transition-state theory on HSE06-D3(BJ)//r2SCAN+rVV10 (no better than guessing on published processes) gives the initial uptake of tetrakis(dimethylamido)hafnium with no inhibitor on Si0.5Ge0.5(100), with OH on each dimer's Si and H on its Ge, on alternate sides of the row versus amorphous HfO2 with 6.7 OH per nm² (precursor partial pressure 10 Pa) (remark: r2SCAN+rVV10 missed its lab check on sticking probabilities; first steps on ideal surfaces, not a film's selectivity; one patch of a glass that a learned potential made; this approach missed its lab check on selectivity; uptake on hydroxylated SiGe may be too high) a base-10 logarithm of the ratio of the uptake rate on hydroxylated SiGe to that on HfO2 at 150 °C of 0.0, a base-10 logarithm of the ratio of the uptake rate on hydroxylated SiGe to that on HfO2 at 250 °C of 0.0 and a base-10 logarithm of the ratio of the uptake rate on hydroxylated SiGe to that on HfO2 at 350 °C of 0.0.